Simulation summary

Crystal & Symmetry & Case & Method & Remark & Result & experiment \\
\hline
orthorhombic Hf0.5Zr0.5O2(100) on amorphous SiO2 & - & O atom (bonded to 2 Hf at 2.09 to 2.10 Å and 1 Zr at 2.21 Å; 2.5 Å from the defect's centre; 5.5 Å into the orthorhombic Hf0.5Zr0.5O2 from the interface) at an O vacancy (charge +2; 3.0 Å into the orthorhombic Hf0.5Zr0.5O2 from the interface) in a stack & HSE06 ΔSCF & atoms' shifts narrowly missed their lab check; one small model of the interface; the alloy is an ordered stand-in & core-level O 1s binding-energy shift (relative to the same atom without the defect) 0.61 eV & - \\
bare monoclinic WO3(001) & - & ordered monolayer of the phosphonic acid C12H11O3P (R-PO(OH)2 → RPO3H* + H*, R = biphenyl-4-yl, H* on a surface anion) & BEEF-vdW on rev-vdW-DF2 geometries & this kind of calculation missed its lab check; at one density or more, protons moved, so the layer isn't quite the equation's product & packing density with the lowest energy per molecule (out of 1.84 and 3.69) 1.84 molecules/nm² & - \\
thermal ALD of NiAl on Al/Ni-terminated NiAl(110) from Ni(EtCp)2, then AlCl3, then H2 & - & doses: 10 Pa for 2 s then 100 Pa for 10 s then 100 Pa for 10 s, with 5 s purges & a mean-field microkinetic model on r2SCAN+rVV10//rev-vdW-DF2 (worse than guessing on published processes) & this model missed its lab check; growth from the precursor alone may be false; the model has no sink for the precursor's carbon, so any that stays limits growth; no growth of NiAl; that may be false, as this functional puts deposition too far uphill & net Al growth per cycle (100 °C) 0.00 atoms/nm²; net Ni growth per cycle (100 °C) 0.00 atoms/nm² & - \\
monoclinic HfO₂ & - & C–vacancy complex (C_O–V_O), charge +1, spin 1/2, on the O site with 4 Hf at a mean 2.20 Å and the O site with 3 Hf at a mean 2.08 Å, about C1 symmetry, nucleus: C with 4 Hf at 2.12 to 2.37 Å, part of the defect and with the most spin & r2SCAN on HSE06 geometries & this charge is never the stable one & net spin on the atom (in its Voronoi cell) 0.676 electrons & - \\
chd adsorbed on N/Ti-terminated TiN(100) & - & chd: 1,3-cyclohexadiene & rev-vdW-DF2 & this method missed its lab check & adsorption energy (negative if bound) -0.79 eV; formation energy (against CH4(g) and H2(g)) 5.76 eV & - \\
fcc Cu asymmetric 52.2° Σ75 GB (3 4̄ 0)/(2 1̄1 10) with S segregation & - & lowest arrangement found, 2.09 solute atoms per nm² & DFT-r2SCAN & not checked against measurements; the solute changed the boundary's structure & segregation energy from its most stable site in bulk Cu (negative if bound) (mean per solute atom) -1.15 eV & - \\
decomposition of surface-bound Rh(CH₂CHCH₂)₃ to surface-bound Rh(CH₂CHCH₂)₂(CH₂CHCH) and H on Rh(111) with 3.2 coadsorbed CH₂CHCH₂ per nm² & - & 1.57 nm² cell & harmonic transition-state theory on r2SCAN+rVV10//rev-vdW-DF2 & the same calculation in rev-vdW-DF2 missed its lab check on clean surfaces' barriers; the slab's lower magnetic state isn't used; may be too fast, as any rise to the separated fragments isn't counted & log10 of the forward rate constant in s⁻¹ (200 °C) 7.5; log10 of the forward rate constant in s⁻¹ (300 °C) 8.4; log10 of the forward rate constant in s⁻¹ (400 °C) 9.1; log10 of the reaction probability per collision from the gas (300 °C, if the layer doesn't block it) -4.8 & - \\
In-Sb hydrolysis step in acidic wet etching of InSb (modeled by the InCl₂(H₂O)-SbH₂ cluster) with aqueous H₃O⁺ & - & 3 further explicit waters, etchant at 1 mol/L, hydrolysis & LC-ωPBE-D3(BJ)/SMD//B3LYP-D4 & this method missed its lab check; includes the metal's uptake of water; the metal may hold too few waters & Gibbs energy of the reactant complex relative to the separated reactants (25 °C) 30.1 kJ/mol; Gibbs energy of the first transition state relative to the separated reactants (2 H transfers, 25 °C) 90.2 kJ/mol; Gibbs energy of the intermediate relative to the separated reactants (with the bond whole and no new group other than water on the metal, 25 °C) 33.3 kJ/mol; Gibbs energy of the product complex relative to the separated reactants (25 °C) 33.3 kJ/mol & - \\
GaInO₄Zn & R3m, #160 & Ga-site Re & r2SCAN with HSE06 band edges & spin-orbit coupling matters here, and is left out; less sure for a partly filled d or f shell; an unsure finite-size correction; the host's gap may be too narrow & transition level above valence band (+4/+3) 0.64 eV; transition level below conduction band (+4/+3) 2.39 eV; transition level above valence band (+3/+2) 1.16 eV; transition level below conduction band (+3/+2) 1.87 eV & - \\
Si & Fd3̄m, #227 & ordered alloy formed by replacing 1 out of every 8 Si atoms with As, neutral Si7As cell of symmetry P-43m, in shear on (111) along [11-2], other stresses relaxed & HSE06 on r2SCAN geometries & on a coarse k-mesh that may miss the band edges & band gap (from the highest filled to the lowest empty level, so zero if the guest adds carriers, at r2SCAN's highest stress) 0.00 eV & - \\
intermediate in the aqueous cleavage of the Ge-H bond of GeH(GeH3)2-H (a cluster model of germanium) by OH⁻ with N(CH3)4⁺ & - & 3 further explicit waters, etchant at 1 mol/L, its parts already together, direct path with no adduct; at this point: with the bond broken and a new group on the center & B3LYP-D4/C-PCM & - & Ge-H distance (bond to the leaving group) 3.533 Å; Ge-O distance (new bond) 1.830 Å; angle between the new bond and the bond to the leaving group 39 degrees & - \\
N on O's site in amorphous In-Ga-Zn oxide (In:Ga:Zn = 1:2:1) & - & at an O site originally bonded to Ga at 1.84 Å, Ga at 1.87 Å, Zn at 2.33 Å, Fermi level at the conduction band minimum, against ½N2 and ½O2 & DD-PBE0 & a learned potential made the glass; not checked against measurements, and a related check on crystals missed; one site in one model & formation energy (charge +1) 6.07 eV; formation energy (charge -1) 3.38 eV & - \\
nitrogen-substituted Hf₀.₅Zr₀.₅O₂ in the antipolar orthorhombic Pbca structure (3.12% of anion sites substituted, compensating vacancies on 1.56% of oxygen sites) & - & stress-free, one quasi-random Hf16Zr16O61N2 cell & DFT-PBEsol & not checked against measurements & computed band gap (counting any defect levels) 3.27 eV & - \\
InN & - & V_In, charge -3, no free-carrier scattering, averaged over directions & r2SCAN + T-matrix and Boltzmann transport & this method missed its lab check on dopants that give free carriers; the defect's scattering is probably a little low; a lower structure may have been missed; this charge state may not be the stable one & lattice thermal conductivity at 300 K (1e17 defects/cm³) 117 W/(m K); lattice thermal conductivity at 300 K (1e18 defects/cm³) 112 W/(m K); lattice thermal conductivity at 300 K (1e19 defects/cm³) 81.5 W/(m K); lattice thermal conductivity at 300 K (1e20 defects/cm³) 32.7 W/(m K) & - \\
the reaction BBB* → B2* + B* on Co/Si-terminated CoSi(100) & - & - & harmonic transition-state theory on optB88-vdW//rev-vdW-DF2 & the same calculation in rev-vdW-DF2 missed its lab check on barriers; the surface itself rearranges; the saddle has no imaginary mode on a rigid slab & log10 of the backward rate constant in s⁻¹ (300 °C, per site at unit coverages) 7.9 & - \\
wet-etch step in which aqueous OH⁻ cleaves the SiC or SiCO model cluster Si(OH)₃-CH₂SiH₃ at the Si-C bond & - & 3 further explicit waters, etchant at 1 mol/L, associative path & DLPNO-CCSD(T)/CBS//B3LYP-D4 plus ωB97M-V/SMD solvation & this method missed its lab check; the change with temperature is unreliable & log10 of the Eyring rate per bond in s⁻¹ (80 °C, 1 mol/L of etchant) -2.2 & - \\
polar orthorhombic (Pca21) ZrO2 with Y on 6.25% of the cation sites and Nb on 6.25% of the cation sites & - & (001) film at -2% biaxial strain, one quasi-random Zr28Y2Nb2O64 cell, single domain, axis 1 the long one and 3 along the polarization as counted from fluorite & r2SCAN+rVV10 & not checked against measurements & elastic constant C44 88 GPa; elastic constant C55 98 GPa; elastic constant C66 142 GPa & - \\
F on S's site in free-standing monolayer 2H-WS2 & - & - & DFT-HSE06 & such sites, shapes and spins missed their lab check & net spin moment (charge +1) 0.0 μB; distance from the F atom to its nearest neighbour, W (charge +1) 2.20 Å; Bader charge of the F atom (charge +1) -0.73 e; net spin moment (charge 0) 1 μB; distance from the F atom to its nearest neighbour, W (charge 0) 2.13 Å; Bader charge of the F atom (charge 0) -0.74 e & - \\
Ge–W pair (neutral atoms, isolated) & - & lowest electronic state found, spin-unrestricted & scalar-relativistic CCSD(T) & unlike r2SCAN's & net number of unpaired spins (2 Å apart) 2; net number of unpaired spins (2.2 Å apart) 2 & - \\
gaseous Al(iPr)3⁺ & - & doublet, cation of: triisopropylaluminium & ωB97X-D3(BJ) & - & zero-point energy 7.590 eV & - \\
native oxide of Co metal (wurtzite CoO(0001) model, 5.7 bridging OH groups per nm²) & - & reaction O-H* + Ru(EtCp)2 → O-Ru(EtCp)* + EtCpH (Ru(EtCp)2 = bis(ethylcyclopentadienyl)ruthenium) at a full inhibitor layer of aniline (bound by aniline + OH* → C6H6N* + H2O; 3.6 per nm²), less one molecule per cell,, 1.40 nm² cell & r2SCAN+rVV10 & the reference layer relaxed to a lower form & reacting H-C distance at the transition state 1.43 Å; reacting Ru-O distance at the transition state 3.39 Å; reacting O-H distance at the transition state 1.26 Å; reacting Ru-C distance at the transition state (shortest of 5) 2.26 Å; reacting Ru-C distance at the transition state (longest of 5) 3.45 Å & - \\
ClGa₄La₃ & I4/mcm, #140 & r2SCAN structure & r2SCAN+SOC & - & product ρλ of resistivity and mean free path (constant mean free path, along a) 39.7 ×10⁻¹⁶ Ω m²; product ρλ of resistivity and mean free path (constant mean free path, along c) 28.3 ×10⁻¹⁶ Ω m²; product ρλ of resistivity and mean free path (constant mean free path, from the conductivity's mean over directions) 35.0 ×10⁻¹⁶ Ω m² & - \\
dissociation of adsorbed SiCl₃CH₃ into adsorbed SiCl₂CH₃ and Cl on Ir(111) & - & - & harmonic transition-state theory on RPBE//rev-vdW-DF2 & - & log10 of the backward rate constant in s⁻¹ (300 °C, per site at unit coverages) -1.5; log10 of the reaction probability per collision from the gas (300 °C) -15.7 & - \\
gas-phase dissociative ionization e⁻ + APTES → CH3CH2OSi(O)(OCH2CH3)CH2CH2CH2NH2 + C2H5⁺ + 2 e⁻ & - & parent molecule: (3-aminopropyl)triethoxysilane & PBE0-D3(BJ)//ωB97X-D3(BJ) & not checked against measurements & thermochemical threshold energy at 0 K 11.82 eV & - \\
α-cristobalite SiO₂(101) surface with 4.9 single silanol groups per nm² & - & C atom (in C6H15HfO3; bonded to 3 H and C; one of 4 alike) of the adsorbed product of the step O-Hf(OiPr)3* + H2O → O-Hf(OH)(OiPr)2* + iPrOH (earlier: Hf(OiPr)4 monomer binds at O-H and loses OiPr as iPrOH), coverage 0.61 per nm² & r2SCAN+rVV10 & the product may have lower forms & bond length C-H 1.09 Å; bond length C-C 1.52 Å; height above the adsorbate-free surface's top heavy atom 1.4 Å & - \\
AlMe3 adsorbed on bare Ag(111) & - & coverage 0.87 per nm², intact & r2SCAN+rVV10 & this method missed its lab check & adsorption energy (against half a free Al2Me6 molecule) -0.35 eV & - \\
amorphous multicomponent oxide with In, Ga and Zn cations in a mole ratio of 1:3:2 & - & O atom (bonded to 2 Ga and 1 Zn at 1.86 to 1.98 Å) (the higher in coupling of 2 such), defect-free, quenched sample 4 & HSE06 on r2SCAN geometries & such values missed their lab check; a learned potential made the glass & quadrupole coupling C_Q of ¹⁷O 6.50 MHz & - \\
amorphous multicomponent oxide with In, Ga and Zn cations in a mole ratio of 4:2:3 & - & O atom (bonded to 3 In and 1 Zn at 1.96 to 2.22 Å), defect-free, quenched sample 6 & DFT-r2SCAN & such values missed their lab check; a learned potential made the glass & quadrupole coupling C_Q of ¹⁷O 2.16 MHz; field-gradient asymmetry η 0.27 & - \\
NiAs-type PbPt & - & - & DFT-r2SCAN & - & lattice constant a 4.322 Å; lattice constant c 5.521 Å & a = 4.258, c = 5.467 Å (anti-NiAs type, 298 K) \\
antipolar orthorhombic (Pbca) HfO2 with Zr on 75% of the cation sites & - & stress-free, one quasi-random Zr24Hf8O64 cell & DFT-r2SCAN & not checked against measurements & energy relative to the polar Pca21 phase -11.5 meV per formula unit & - \\
the gas-phase reaction Hf(CH3O)3Cp + cyclo[NHSiH2NHSiH2] → Hf(cyclo[NSiH2NHSiH2])(CH3O)2Cp + CH3OH & - & second reactant: a molecular model of a silazane ring of two Si; surface modeled: silicon nitride & ωB97X-D3(BJ) & a structure keeps a stray imaginary mode & reaction entropy at 298 K and 1 bar -15.0 J/(mol K); zero-point contribution to the reaction enthalpy 1.1 kJ/mol & - \\
sinoite (N₂OSi₂) & - & vacancy on the N sublattice, charge 0, spin 1/2, about C1 symmetry, nucleus: O with 2 Si at 1.63 to 1.64 Å, 3.88 Å from the atom with the most spin & DFT-HSE06 & a lower, rearranged state exists; the state is in doubt & principal ¹⁷O hyperfine value (smallest in size) -25.3 MHz; principal ¹⁷O hyperfine value (middle in size) -25.7 MHz; principal ¹⁷O hyperfine value (largest in size) -32.2 MHz; core-polarization part of the isotropic ¹⁷O hyperfine coupling 1.02 MHz & - \\